compound; symmetry; method; remark; ΔH_mix relative to TiGeN2O (Cc) and TiSiN2O (Cc) [meV atom⁻¹]
ordered TiSi0.5Ge0.5N2O; #1; HSE06; doubtful: it includes the strain energy of another functional's geometry; 2.315